Computed values

At the PBEsol on rescaled r2SCAN geometries level, the Mg-F complex formed by replacing two Cu atoms with one Mg and one F in copper (space group No. 225) (supercell size: 108 sites) (remark: not checked against measurements; only an order of magnitude, with no vibrational entropy) shows a base-10 logarithm of the mass-action constant for pair formation at 100 °C (dilute solution, concentrations per host atom) of 9.2 and a base-10 logarithm of the mass-action constant for pair formation at 400 °C (dilute solution, concentrations per host atom) of 4.9.